Calculated properties

At the rVV10 level, Ge2ScSbSe5 [R3m] shows a C44 of 12.37 GPa and a Hill-averaged Poisson ratio of 0.301.

According to MACE-MPA-0 (machine-learned potential), Ti4AsN2S [P-6m2] has a C44 of 147.3 GPa, a Hill-averaged Poisson ratio of 0.269, a longitudinal acoustic velocity (polycrystalline average) of 8.020 km s⁻¹, a transverse elastic wave velocity in the polycrystal of 4.507 km s⁻¹ and a Debye temperature (elastic) of 642.9 K.

According to GFN1-xTB (tight binding), Ti7Au [P4/mmm] has a C44 of 70.71 GPa, a Hill-averaged Poisson ratio of 0.319, a longitudinal acoustic velocity (polycrystalline average) of 5.992 km s⁻¹, a transverse elastic wave velocity in the polycrystal of 3.087 km s⁻¹ and a Debye temperature (elastic) of 399.3 K.

According to PET-OMat-S (machine-learned potential), HfAgSb [P4/nmm] (remark: doubtful: it relaxed to a cell whose proportions differ from the given one's by over 8%) has a C44 of 15.50 GPa, a Hill-averaged Poisson ratio of 0.371, a longitudinal acoustic velocity (polycrystalline average) of 3.093 km s⁻¹, a transverse elastic wave velocity in the polycrystal of 1.401 km s⁻¹ and a Debye temperature (elastic) of 165.9 K.

At the SevenNet-0 (machine-learned potential) level, FeMn3Sc2 [R-3m] shows a C44 of 46.85 GPa, a Hill-averaged Poisson ratio of 0.368, a longitudinal acoustic velocity (polycrystalline average) of 5.912 km s⁻¹, a transverse elastic wave velocity in the polycrystal of 2.705 km s⁻¹ and a Debye temperature (elastic) of 377.7 K.

At the PET-OMat-S (machine-learned potential) level, Ti2Pd2Au2InAl [P-4m2] shows a C44 of 62.35 GPa, a Hill-averaged Poisson ratio of 0.391, a longitudinal acoustic velocity (polycrystalline average) of 4.101 km s⁻¹, a transverse elastic wave velocity in the polycrystal of 1.736 km s⁻¹ and a Debye temperature (elastic) of 228.0 K.

According to MACE-MPA-0+D3(BJ) (machine-learned potential), Al2GaLuS6 [R3m] has a C44 of 24.12 GPa, a Hill-averaged Poisson ratio of 0.292, a longitudinal acoustic velocity (polycrystalline average) of 5.031 km s⁻¹, a transverse elastic wave velocity in the polycrystal of 2.725 km s⁻¹ and a Debye temperature (elastic) of 331.3 K.

According to PET-OMAD-S (machine-learned potential), Bi2Al2Sr [P6_3/mmc] has a C44 of 26.43 GPa, a Hill-averaged Poisson ratio of 0.246, a longitudinal acoustic velocity (polycrystalline average) of 3.423 km s⁻¹, a transverse elastic wave velocity in the polycrystal of 1.987 km s⁻¹ and a Debye temperature (elastic) of 207.9 K.

At the PET-OMat-S (machine-learned potential) level, AlScSi [I4/mmm] shows a C44 of 37.42 GPa, a Hill-averaged Poisson ratio of 0.273, a longitudinal acoustic velocity (polycrystalline average) of 7.100 km s⁻¹, a transverse elastic wave velocity in the polycrystal of 3.966 km s⁻¹ and a Debye temperature (elastic) of 506.9 K.

According to PET-MAD-S 1.6+D3(BJ) (machine-learned potential), MoCaN2 [P6_3/mmc] has a C44 of 163.3 GPa, a Hill-averaged Poisson ratio of 0.210, a longitudinal acoustic velocity (polycrystalline average) of 8.449 km s⁻¹, a transverse elastic wave velocity in the polycrystal of 5.119 km s⁻¹ and a Debye temperature (elastic) of 754.7 K.

At the PET-OMat-S (machine-learned potential) level, Mo3Ti3N4 [P4mm] shows a C44 of 65.21 GPa, a Hill-averaged Poisson ratio of 0.324, a longitudinal acoustic velocity (polycrystalline average) of 7.372 km s⁻¹, a transverse elastic wave velocity in the polycrystal of 3.765 km s⁻¹ and a Debye temperature (elastic) of 562.7 K.

At the HSE level, Bi2CuLa [P4/nmm] shows a C44 of 28.80 GPa, a Hill-averaged Poisson ratio of 0.294, a longitudinal acoustic velocity (polycrystalline average) of 3.223 km s⁻¹, a transverse elastic wave velocity in the polycrystal of 1.742 km s⁻¹ and a Debye temperature (elastic) of 193.7 K.

According to PET-OMat-S (machine-learned potential), TiCu4Se4 [I-42m] has a C44 of 24.22 GPa, a Hill-averaged Poisson ratio of 0.326, a longitudinal acoustic velocity (polycrystalline average) of 3.995 km s⁻¹, a transverse elastic wave velocity in the polycrystal of 2.032 km s⁻¹ and a Debye temperature (elastic) of 248.9 K.

At the GGA-PBEsol level, SnGeSSe [R3m] (remark: doubtful: it relaxed to a cell whose proportions differ from the given one's by over 8%) shows a C44 of 40.54 GPa, a Hill-averaged Poisson ratio of 0.244, a longitudinal acoustic velocity (polycrystalline average) of 4.045 km s⁻¹, a transverse elastic wave velocity in the polycrystal of 2.354 km s⁻¹ and a Debye temperature (elastic) of 274.4 K.

At the PET-OMAD-S+D3(BJ) (machine-learned potential) level, Hg2CdMgSe4 [I-42m] shows a C44 of 19.85 GPa, a Hill-averaged Poisson ratio of 0.389, a longitudinal acoustic velocity (polycrystalline average) of 3.287 km s⁻¹, a transverse elastic wave velocity in the polycrystal of 1.402 km s⁻¹ and a Debye temperature (elastic) of 157.2 K.

According to MACE-MPA-0 (machine-learned potential), Cd6S3Se2Te [P3m1] has a C44 of 12.04 GPa, a Hill-averaged Poisson ratio of 0.354, a longitudinal acoustic velocity (polycrystalline average) of 3.471 km s⁻¹, a transverse elastic wave velocity in the polycrystal of 1.651 km s⁻¹ and a Debye temperature (elastic) of 179.3 K.